DFT results

| crystal | case | functional | remark | C_Q(¹⁷O) [MHz] |
|---|---|---|---|---|
| a-InGaZnO4 cooled at a rate of 3 × 10¹² K/s | O atom (bonded to 2 Ga and 1 Zn at 1.81 to 1.94 Å), defect-free, quenched sample 2 | HSE06 on r2SCAN geometries | such values missed their lab check; a learned potential made the glass | 5.80 |